QSGW predicts that HgO in Cmcm has a least direct gap by QSGW of 3.85 eV. QSGW gives RhAsS in Pmn21 a least direct gap by QSGW of 1.56 eV.